DFT results

[FeF(H2O)5]⁺ dissolved in water, octahedral coordination, spin multiplicity 5 / ωB97M-V/SMD//B3LYP-D4 with no outer waters / iron–fluorine Wiberg bond order (WBO) 0.30 / Wiberg bond index between iron and the aqua ligand 0.14
aqueous [FeF2(H2O)4] complex, octahedral coordination, spin multiplicity 5 / ωB97M-V/SMD//B3LYP-D4 with no outer waters / iron–fluorine Wiberg bond order (WBO) 0.27 / lowest Wiberg index between iron and an aqua ligand 0.11 / largest Fe–water Wiberg bond order 0.12